Simulation summary

Crystal	Symmetry	System	Theory	Remark	Result
amorphous Ga2O3	-	Ga atom (neighbours O at 1.85, 1.88 and 1.93 Å; H at 2.05 Å; nearest metal Ga at 3.09 Å; 1.83 Å from the defect) with the most spin in its sphere at an O vacancy holding one H (charge 0; as H on metal; the missing O was bonded to 3 Ga; nearest metals Ga at 1.8 Å, Ga at 2.2 Å, Ga at 2.2 Å, Ga at 3.0 Å and Ga at 3.2 Å)	r²SCAN	a learned potential made the glass; this form is never the stable one in HSE06	l = 0 component of the spin population in the atom's PAW augmentation sphere 0.201 electrons; p-electron spin moment of the atom within its PAW sphere 0.116 electrons; nd↑ − nd↓ in the atom's PAW sphere -0.005 electrons
alpha-quartz SiO2	P3221	B on Si's site, charge +1, spin 1, about C2 symmetry, nucleus: O with 2 Si at 1.60 to 1.62 Å, 3.49 Å from the atom with the most spin, mean of 2 alike	HSE06	a lower, rearranged state exists; HSE06, which gave the structure, may spread the hole too far	atomic p spin population ρp (PAW sphere) 0.020 electrons
a-Al2O3 (7.2 OH/nm²)	-	Mo(C6H6)2 adsorbed on a full inhibitor layer of aniline (bound by aniline + OH* → C6H6N* + H2O; 4.5 per nm²), less one molecule per cell,, supercell area of 1.11 nm²	rev-vdW-DF2//r²SCAN+rVV10	not checked against measurements; a structure isn't fully relaxed; one patch of a glass that a learned potential made; the slab has a lower form	adsorption energy for molecular (undissociated) adsorption, negative if favourable -0.57 eV
a-InGaZnO4 at a low density of 5.24 g/cm³	-	Zn atom (bonded to 3 O; to 4 O without the defect; 2.61 Å from the defect) at an O vacancy (charge 0; the missing O was bonded to 1 Ga and 3 Zn; nearest metals Ga at 1.6 Å, Zn at 1.7 Å, Zn at 2.5 Å, Zn at 2.6 Å and Zn at 3.7 Å)	LAK on r²SCAN geometries	such values missed their lab check; a learned potential made the glass	⁶⁷Zn quadrupole coupling constant (C_Q) -46.9 MHz
clean Ge(001)-2×1	-	reaction GeCl4(g) → GeCl3* + Cl* (dissociative adsorption; the two halves go to facing atoms of two dimer rows) at whichever two nearby dimer atoms give the lowest path (bare Ge and bare Ge), 2.56 nm² cell	transition-state theory on RPBE//r²SCAN+rVV10	r2SCAN+rVV10 missed its lab check on barriers; a barrierless path may exist	lg(r/s⁻¹) per free surface site, gas → TS, 1 Torr, 300 °C -3.3; lg(r/s⁻¹) per free surface site, gas → TS, 1 Torr, 400 °C -2.6; lg(r/s⁻¹) per free surface site, gas → TS, 1 Torr, 500 °C -2.0
gas-phase dissociative electron attachment e⁻ + ZrCpMe2 → ZrCpMe⁻ + CH3	-	-	PBE0-D3(BJ)//ωB97X-D3(BJ)	not checked against measurements; a ground state's spin is unsure	thermochemical onset at 0 K 2.35 eV
gaseous Re(OH)	-	name: hydroxorhenium	ωB97X-D3(BJ)	-	harmonic vibrational frequency of mode 1 of 3 (ascending order) 723 1/cm; harmonic vibrational frequency of mode 2 of 3 (ascending order) 752 1/cm; harmonic vibrational frequency of mode 3 of 3 (ascending order) 3823 1/cm
gaseous P(NH2)⁻	-	doublet, anion of: amidophosphorus	ωB97X-D3(BJ)	-	Hirshfeld partial charge on phosphorus -0.78 e; stockholder (Hirshfeld) charge on the amido ligand -0.22 e; net Hirshfeld spin population at the P site 0.85; Hirshfeld Nα − Nβ for the amido ligand 0.15